Q: What does B3LYP give for Ni16Si7PoO32 (P-43m)?
A: The V/N is 9.9 Å³ per atom.